DFT results

formula, system, theory, d(H–C) at the defect [Å]
cubic diamond (carbon), "(H(i)–Sn(C)) defect complex, charge +1, nearly C3v symmetry", RPBE at r²SCAN's lattice, 1.047